{"formula": "Ni6BSi2", "sg": "P-62m", "case": "-0.5% (0001) biaxial strain", "xc": "GGA-PBE", "out-of-plane strain ε_⊥ for the (0001) orientation [%]": 0.859}
{"formula": "NbSeTe", "sg": "P3m1", "case": "-2.4% (0001) biaxial strain", "xc": "PBE+D3(BJ)", "out-of-plane strain ε_⊥ for the (0001) orientation [%]": 1.510}
{"formula": "Si2SnGe", "sg": "P31m", "case": "-1% (0001) biaxial strain", "xc": "GGA-PBEsol", "out-of-plane strain ε_⊥ for the (0001) orientation [%]": 0.375}
{"formula": "CuPt-ordered In2PAs", "case": "+3% (0001) biaxial strain", "xc": "GGA-PBE", "out-of-plane strain ε_⊥ for the (0001) orientation [%]": -1.615}
{"formula": "Ti4HfSe10", "sg": "P-3m1", "case": "-2.4% (0001) biaxial strain", "xc": "PBE+D3(BJ)", "out-of-plane strain ε_⊥ for the (0001) orientation [%]": 1.151}
{"formula": "InGaSb2", "sg": "P3m1", "case": "+2% biaxial strain in the (0001) plane", "xc": "GGA-PBEsol", "out-of-plane strain ε_⊥ for the (0001) orientation [%]": -1.102}
{"formula": "PbCaF4", "sg": "R-3m", "case": "+2% (0001) biaxial strain", "xc": "GGA-PBEsol", "out-of-plane strain ε_⊥ for the (0001) orientation [%]": -2.033}
{"formula": "HfPbO3", "sg": "R3m", "case": "+2% (0001) biaxial strain", "xc": "GGA-PBE", "out-of-plane strain ε_⊥ for the (0001) orientation [%]": -1.559}
{"formula": "Ge2SbGaTe5", "sg": "P3m1", "case": "-1.2% (0001) biaxial strain", "xc": "rev-vdW-DF2", "out-of-plane strain ε_⊥ for the (0001) orientation [%]": 1.308}
{"formula": "Sn3Ag5Au4", "sg": "P3m1", "case": "+1.2% (0001) biaxial strain", "xc": "GGA-PBEsol", "out-of-plane strain ε_⊥ for the (0001) orientation [%]": -1.023}
{"formula": "K2ClBr", "sg": "R-3m", "case": "-1% biaxial strain in the (0001) plane", "xc": "GGA-PBEsol", "out-of-plane strain ε_⊥ for the (0001) orientation [%]": 1.096}
{"formula": "Cu6TeSe5", "sg": "P3m1", "case": "+1% (0001) biaxial strain", "xc": "GGA-PBE", "out-of-plane strain ε_⊥ for the (0001) orientation [%]": -0.510}